Computed values

Compound  Symmetry  Case  Method  Remark  Result
Mg2Zn3O5  Imm2  -4.5% uniaxial strain along [100], other dimensions held  MACE-MPA-0 (machine-learned potential)  -  strain-induced change in total energy 17.24 meV per atom; σ (uniaxial, tension positive) -10.19 GPa
orthorhombic SrPbZr2O6 (strontium lead zirconium oxide)  Pmm2  -  r2SCAN  doubtful  orientationally averaged effective hole mass (harmonic average) 1.900 m_e